Crystal	Case	Method	Remark	Lower limit of log10 of the uptake rate on TiN(100) over that on SiO2 (150 °C)	Lower limit of log10 of the uptake rate on TiN(100) over that on SiO2 (250 °C)	Upper limit of log10 of the uptake rate on TiN(100) over that on SiO2 (150 °C)	Upper limit of log10 of the uptake rate on TiN(100) over that on SiO2 (250 °C)
clean TiN(100) versus amorphous SiO2 with a surface OH density of 4.1 per nm²	initial uptake of tricarbonyl(trimethylenemethane)ruthenium after the inhibitor pivalic acid (100 Pa; a layer with a one-molecule gap in each cell wherever it stays), precursor pressure of 10 Pa	transition-state theory on optB88-vdW//r²SCAN+rVV10 (no better than guessing on published processes)	r2SCAN+rVV10 missed its lab check on sticking probabilities; first steps on ideal surfaces, not a film's selectivity; one patch of a glass that a learned potential made; the limits are for a further step that takes 1 s or no time; the reference surface relaxed to a lower form; the slab has a lower form; this approach missed its lab check on selectivity; uptake on SiO2 may be too high; uptake on TiN(100) is rough	-33.5	-22.9	-24.6	-12.4